Al2SeS, atomically thin sheet, 180°-twisted bilayer, Se-on-S stacking by HSE06 hybrid DFT (remark: doubtful) → electron affinity χ 3.90 eV
TaNbCS (Imm2) by SevenNet-0 (machine-learned potential) → cell volume per atom 14.2 Å³ per atom
tetragonal SrPdPt (P-4m2), m/n superlattice, m = 2, n = 2 by PET-OMat-S (machine-learned potential) → formation energy -0.75 eV per atom
AsSbSe2Te, atomically thin sheet by HSE03 → computed band gap 1.10 eV
Ga2TeSe, sheet, two layers, turned 180°, Se over Ga by HSE06@PBE → computed min. direct gap 1.597 eV
monoclinic GaAlAs2 (Cm) by DFT (PBE) → m_e* 0.08 mₑ
trigonal TaNbCN (P3m1), m/n superlattice, m = 3, n = 3 by DFT-LDA (remark: doubtful: it includes the strain energy of another functional's geometry) → formation energy -0.94 eV per atom
hexagonal WMoS4 (P-6m2) by PBE+D3(BJ) → cell volume per atom 17.3 Å³ per atom
Si3H, atomically thin sheet, double layer, 180° relative rotation, H facing a hollow of the other layer by rev-vdW-DF2 → lattice parameter a 3.850 Å, geometric thickness (center to center of the outermost atoms) 21.36 Å, vertical separation of the two layer centers 11.26 Å
trigonal Ni3SeS (P3), m/n superlattice, m = 3, n = 3 by PET-OMat-S (machine-learned potential) → cell volume per atom 14.3 Å³ per atom
monoclinic Mo2SSe2Te (Pm) by r²SCAN+D3(BJ) → lattice parameter a 5.746 Å, lattice constant b 3.324 Å, c lattice constant 13.19 Å, ρ 6.717 g/cm3, average nearest-neighbor distance 2.519 Å, β (conventional cell) 90.01 deg
tetragonal InB2P2As (I-4m2) by PW91 (remark: doubtful: it includes the strain energy of another functional's geometry) → formation energy 0.05 eV per atom
trigonal ZrTiSe4 (P-3m1) by DFT-LDA → stiffness matrix element C33 52.38 GPa, stiffness matrix element C44 16.32 GPa, Poisson's ratio (Hill) 0.222
orthorhombic BaAl2Ga2 (Fmmm), m/n superlattice, m = 3, n = 3 by PET-OMAD-S (machine-learned potential) → cell volume per atom 22.4 Å³ per atom
niobium disulfide (NbS2), atomically thin sheet, two monolayers stacked with a 180° twist, sulfur above sulfur by PBE+D3(BJ) → density of states within about 0.2 eV of the Fermi energy 0.848 states/eV per atom, interlayer binding energy E_b of the two sheets 0.380 J/m^2
WSeTe, atomically thin sheet, 180°-twisted bilayer, Te-on-Se stacking by optB86b-vdW (remark: doubtful) → ionization energy 5.46 eV